First-principles data

## α-cristobalite SiO2(101) with 4.9 single silanols per nm², surface O atom (bonded to Si; accepting an H bond from N, accepting an H bond from O; level with the adsorbate-free surface's top heavy atom) beside reacted Zr(NEtMe)4 (turned into C12H34N4Zr (with H2 from the slab, on O)), coverage 0.61 per nm²
PBEsol ΔSCF on r²SCAN+rVV10 geometries results
remark: its lab check passed, but had no case like this; other products may be lower
binding energy E_b of the oxygen 1s level with respect to the vacuum level of the surface without adsorbates (calibrated to one measured line): 535.15 eV
binding energy offset of the oxygen 1s photoemission peak from the substrate's own peak: -2.79 eV